Calculated properties

DFT-HSE06 predicts that the (210) surface of TiZrBa2O6 [Fm-3m, #225] (outermost layer a half-occupied layer of Ba2O2, subsurface ZrTiO4, from the bulk band edges) has an ionization potential of 5.88 eV.
DFT-HSE06 predicts that the (001) surface of Al22GdO34 [P-1, #2] (outermost layer GdO2, subsurface 2 Al, from the bulk band edges) has an ionization potential of 3.24 eV.
DFT-r2SCAN gives the (110) surface of ordered Hf0.5Ti0.5O2 [Cmmm, #65] (outermost layer O, subsurface Hf, from the bulk band edges) an ionization potential of 7.97 eV.
r²SCAN+U predicts that the (001) surface of Mn3O2(BO3) [Pbam] (ending in Mn3O4 over Mn3O6B2, from the bulk band edges) has an ionization potential of 4.78 eV.
r²SCAN+rVV10 gives the (0001) surface of ordered W0.5Mo0.5Se2 [P-3m1, #164] (outermost layer Se, subsurface Mo, Se, Se and W, from the bulk band edges) an ionization potential of 5.11 eV.
DFT-r2SCAN gives the (010) surface of IrCuCa3O6 [C2/c, #15] (outermost layer Ca2O2, subsurface Ca, from the bulk band edges) an ionization potential of 3.11 eV.
r²SCAN+rVV10 gives the (31-1) surface of ordered Cs0.4Li0.6I [C2/m, #12] (outermost layer Li, subsurface Cs, from the bulk band edges) an ionization potential of 5.63 eV.
DFT-HSE06 predicts that the (011) surface of TiUBaO6 [P21/c, #14] (outermost layer O, subsurface O and Ba, from the bulk band edges) has an ionization potential of 6.70 eV.
DFT-HSE06 gives the (010) surface of Ni2BaS4 [P21/m, #11] (outermost layer a half-occupied layer of NiS2, subsurface BaNiS2, from the bulk band edges) an ionization potential of 5.99 eV.
r²SCAN+rVV10 gives the (101) surface of TlKBr4 [Pnna, #52] (outermost layer K, subsurface Br, from the bulk band edges) an ionization potential of 6.37 eV.
DFT-HSE06 gives the (010) surface of ordered Ga0.25Al0.75N [Pmn21, #31] (outermost layer GaAlN2, subsurface Al2N2, from the bulk band edges) an ionization potential of 6.69 eV.
r²SCAN+U gives the (01-12) surface of barium manganese niobate (Ba3MnNb2O9) [P-3m1, #164] (outermost layer a half-occupied layer of O, subsurface BaNbO, from the bulk band edges) an ionization potential of 4.40 eV.